Calculated properties

formula	system	method	remark	result
the aqueous cleavage of the Si-O bond of Si(NH2)2(OH)-OSiH3 (a cluster model of silicon oxynitride) by HO2⁻ (keeping its O-O bond)	3 further explicit waters, etchant at 1 mol/L, associative path	r2SCAN-D4/SMD//B3LYP-D4	this method missed its lab check	ΔG(separated reactants → adduct IM3) at 25 °C 3.5 kJ/mol; ΔG‡ of TS4 (Si–O bond scission) measured from the separated reactants at 25 °C 40.7 kJ/mol; ΔG(separated reactants → product complex) at 25 °C -1.2 kJ/mol
the aqueous cleavage of the Si-N bond of Si(NHSiH3)2(NH2)-NHSiH3 (a cluster model of silicon nitride) by HF2⁻ with NH4⁺	3 further explicit waters, etchant at 1 mol/L, its parts already together, associative path	ωB97M-V/C-PCM//B3LYP-D4	this method missed its lab check	ΔG(separated reactants → adduct IM3) at 25 °C 4.6 kJ/mol; ΔG‡ of TS4 (Si–N bond scission) measured from the separated reactants at 25 °C 11.5 kJ/mol; ΔG(separated reactants → product complex) at 25 °C -44.4 kJ/mol
Si–N bond-breaking reaction between HF and SiF3-NHSiH3 (silicon nitride in the cluster approximation) under aqueous conditions	4 further explicit waters, etchant at 1 mol/L, associative path	LC-ωPBE-D3(BJ)/SMD//B3LYP-D4	this method missed its lab check	ΔG(separated reactants → adduct IM3) at 25 °C -55.5 kJ/mol; free energy of the fourth transition state (Si–N bond breaking with hydrogen transfer) with respect to the isolated reactants at 25 °C -6.6 kJ/mol; ΔG(separated reactants → product complex) at 25 °C -56.6 kJ/mol
scission of the Si-N bond of Si(NH2)2(OH)-NHSiH3 (a Si3N4 model cluster) by HF2⁻ in aqueous solution	2 further explicit waters, etchant at 1 mol/L, associative path	r2SCAN-D4/SMD//B3LYP-D4	this method missed its lab check	ΔG(separated reactants → adduct IM3) at 25 °C 22.5 kJ/mol; free energy of the fourth transition state (Si–N bond breaking with hydrogen transfer) with respect to the isolated reactants at 25 °C 33.1 kJ/mol; ΔG(separated reactants → product complex) at 25 °C -48.0 kJ/mol
the aqueous cleavage of the Si-N bond of SiF-NH at a corner of the cage Si4(NH)6, whose other corners bear H (a cluster model of silicon nitride) by F⁻	3 further explicit waters, etchant at 1 mol/L, associative path	LC-ωPBE-D3(BJ)/SMD//B3LYP-D4	this method missed its lab check	ΔG(separated reactants → adduct IM3) at 25 °C 42.1 kJ/mol
scission of the Si-N bond of Si(NH2)F2-NHSiH3 (a Si3N4 model cluster) by H2F3⁻ in aqueous solution	3 further explicit waters, etchant at 1 mol/L, associative path	ωB97M-V/C-PCM//B3LYP-D4	this method missed its lab check	ΔG(separated reactants → adduct IM3) at 25 °C -30.1 kJ/mol; ΔG‡ of TS4 measured from the separated reactants at 25 °C (step with 3 H transfers) -8.9 kJ/mol; Gibbs free energy of the fourth intermediate (adduct) relative to the separated reactants at 25 °C -56.4 kJ/mol; Gibbs energy at 25 °C of the fifth transition state, in which the silicon–nitrogen bond breaks, measured from the separate reactants -38.5 kJ/mol; ΔG(separated reactants → product complex) at 25 °C -85.6 kJ/mol
the aqueous cleavage of the Ti-O bond of Ti(OSiH3)2(OH)-OSiH3 (a cluster model of a silicate of Ti) by HF2⁻	3 further explicit waters, etchant at 1 mol/L, a path on which the metal first binds the new group	LC-ωPBE-D3(BJ)/SMD//B3LYP-D4	this method missed its lab check; includes the metal's uptake of water; the metal may hold too few waters; forms with a further bridge, which can be much lower, were left out	free energy of intermediate 3 with respect to the isolated reactants at 25 °C (bond not yet cleaved, metal bearing a new group other than water) -16.2 kJ/mol; ΔG(separated reactants → product complex) at 25 °C -20.3 kJ/mol
the aqueous cleavage of the Si-N bond of Si(NH2)2(OH)-NHSiH3 (a cluster model of silicon nitride) by acid hydrolysis with H3O⁺	1 further explicit water, etchant at 1 mol/L, associative path	PBE0-D3(BJ)/SMD//B3LYP-D4	this method missed its lab check; with so few waters the separated reactants lie too high, so the etchant seems too reactive	ΔG(separated reactants → adduct IM3) at 25 °C -68.9 kJ/mol; ΔG‡ of TS4 (Si–N bond scission) measured from the separated reactants at 25 °C -50.9 kJ/mol; ΔG(separated reactants → product complex) at 25 °C -128.7 kJ/mol
reaction of the HF2⁻ anion with MoO2(OH)–OMoO2OH (model compound for MoO3) that cleaves the Mo–O linkage in water	2 further explicit waters, etchant at 1 mol/L, a path on which the metal first binds the new group	ωB97M-V/C-PCM//B3LYP-D4	this method missed its lab check; includes the metal's uptake of water; the metal may hold too few waters; forms with a further bridge, which can be much lower, were left out	free energy of intermediate 3 with respect to the isolated reactants at 25 °C (bond not yet cleaved, metal bearing a new group other than water) -63.1 kJ/mol; ΔG‡ of TS4 (Mo–O bond scission) measured from the separated reactants at 25 °C -32.6 kJ/mol; ΔG(separated reactants → product complex) at 25 °C -66.9 kJ/mol
the aqueous cleavage of the Si-N bond of SiF3-NHSiH3 (a cluster model of silicon nitride) by F⁻	4 further explicit waters, etchant at 1 mol/L, associative path	r2SCAN-D4/SMD//B3LYP-D4	this method missed its lab check	ΔG(separated reactants → adduct IM3) at 25 °C -57.4 kJ/mol; ΔG‡ of TS4 (Si–N bond scission) measured from the separated reactants at 25 °C -38.8 kJ/mol; ΔG(separated reactants → product complex) at 25 °C -55.8 kJ/mol
Zr–O cleavage reaction Zr(OSiH3)2(OH)–OSiH3 + H2O2 in water (zirconium silicate cluster model, O–O bond unbroken)	3 further explicit waters, etchant at 1 mol/L, a path on which the metal first binds the new group	ωB97M-V/SMD//B3LYP-D4	this method missed its lab check; includes the metal's uptake of water; the metal may hold too few waters; forms with a further bridge, which can be much lower, were left out	free energy of intermediate 3 with respect to the isolated reactants at 25 °C (bond not yet cleaved, metal bearing a new group other than water) -18.8 kJ/mol; ΔG‡ of TS4 (Zr–O bond scission) measured from the separated reactants at 25 °C 10.6 kJ/mol; ΔG(separated reactants → product complex) at 25 °C -13.1 kJ/mol
aqueous Si–O hydrolysis (cluster: Si(OSiH3)2F-OSiH3, model for: SiO2, reagent: H2O, assisting species: H3PO4)	3 further explicit waters, etchant at 1 mol/L, associative path	LC-ωPBE-D3(BJ)/SMD//B3LYP-D4	this method missed its lab check	ΔG(separated reactants → adduct IM3) at 25 °C 50.7 kJ/mol
H2O2-mediated Ti–O bond scission in the TiO2 model cluster Ti(OH)2F-OTi(OH)3 in water without cleavage of the etchant's O–O bond	3 further explicit waters, etchant at 1 mol/L, a path on which the metal first binds the new group	PBE0-D3(BJ)/SMD//B3LYP-D4	this method missed its lab check; includes the metal's uptake of water; the metal may hold too few waters; forms with a further bridge, which can be much lower, were left out	free energy of intermediate 3 with respect to the isolated reactants at 25 °C (bond not yet cleaved, metal bearing a new group other than water) -27.9 kJ/mol; ΔG‡ of TS4 (Ti–O bond scission) measured from the separated reactants at 25 °C 0.6 kJ/mol; ΔG(separated reactants → product complex) at 25 °C -4.2 kJ/mol
the aqueous cleavage of the Si-O bond of SiF3-OAl(OH)2(H2O) (a cluster model of a silicate of Al) by F⁻	3 further explicit waters, etchant at 1 mol/L, associative path	LC-ωPBE-D3(BJ)/SMD//B3LYP-D4	this method missed its lab check; includes the metal's uptake of water; the metal may hold too few waters; forms with a further bridge, which can be much lower, were left out	ΔG(separated reactants → adduct IM3) at 25 °C -25.2 kJ/mol; Gibbs free energy of the fourth intermediate (adduct) relative to the separated reactants at 25 °C -17.0 kJ/mol; Gibbs energy at 25 °C of the fifth transition state, in which the silicon–oxygen bond breaks, measured from the separate reactants 9.0 kJ/mol; ΔG(separated reactants → product complex) at 25 °C -10.4 kJ/mol